First-principles data

At the r2SCAN+rVV10 level, the VN/Ga0.67Sc0.33N/VN stack in short circuit ((0001)-oriented wurtzite film, N-terminated (111) electrodes) (rock-salt VN strained to fit a film 8 cation layers thick, ordered alloy with the less common cation in zigzag chains, sharp interfaces, single domain, polarized away from the interface in question) (remark: not checked against measurements; an electrode reconstructed) shows a number of film-to-electrode N–N contacts, normalised by interface area of 3.5 per nm², a shortest contact length between film N and electrode N atoms of 1.42 Å, a N–N distance averaged over contacts spanning the film–electrode interface of 1.42 Å, a N(film)–V(electrode) contacts per unit interface area of 3.5 per nm², a shortest N(film)–V(electrode) distance of 1.79 Å and an interatomic distance averaged over N(film)···V(electrode) contacts of 1.79 Å.